According to PBEsol + Landauer transport, the Mn-decorated Σ3(112)/[1-10] STGB in fcc-Cu (substituting for Cu, 1.6 solute atoms per nm²) (remark: the same calculation in r2SCAN missed its lab check on pure metals' clean boundaries; the functionals differ widely on the added resistance; what a magnetic solute adds depends strongly on the functional; may not be converged) has an increase in resistance-area product over the clean boundary of 0.070 fΩ m², an AR of 0.174 fΩ m², an electron reflection coefficient R (mean) of 16.4 % and a conductance per area from the Landauer formula of 0.9429 ×10¹⁵ S/m².